Simulation summary

α-cristobalite SiO2(101) with 4.9 single silanols per nm², band of the O-H stretch of OH bonded to Si (one mode per cell) at the reacting site after the step Mo(CO)6 → Mo(CO)5* + CO, 1.6 nm² cell / PBEsol (remark: the product may have lower forms) / average bond length for the stretching mode: 0.970 angstrom
(110)-oriented silicon with hydrogen surface termination outside the reaction site, band of the symmetric Si-Cl stretch of Cl bonded to Si (mixed with the Si-Si stretch of SiH bonded to two Cl and Si; one mode per cell) at the reacting site after the step SiH2Cl2(g) → SiHCl2* + H* (at two bonded surface atoms (bare Si and bare Si)), cell area 1.3 nm² / rev-vdW-DF2 (remark: the product may have lower forms) / average bond length for the stretching mode: 2.076 angstrom
β-Si3N4(0001) with no adsorbed species, band of the symmetric C-H stretch of CH3 bonded to N (3 modes per cell) at the reacting site after the step Hf(NEtMe)4 → Hf(NEtMe)3* + NEtMe*, cell area 1.5 nm² / PBEsol (remark: the product may have lower forms) / average bond length for the stretching mode: 1.109 angstrom